Calculated properties

Formula; Space group; Case; Method; Remark; Surface energy [J/m²]; measured
copper vanadium oxide (Cu3VO4); I-42m, No. 121; (213) surface; r2SCAN+rVV10; perhaps lowered by a distortion; 0.7; -
double perovskite Sr2AlTaO6; Fm-3m; (210) surface; r²SCAN; -; 1.6; -
RaAg2GeS4; P3121, No. 152; (10-12) surface; r2SCAN+rVV10; -; 0.6; -
α-Zr; P63/mmc, No. 194; (20-23) surface; r²SCAN; -; 1.8; Zr (α (hcp), P63/mmc): mean surface energy 1.9 J/m²